First-principles data

## TlCaI<sub>3</sub> (Cmcm)
PBE results
calculated smallest direct gap: 3.47 eV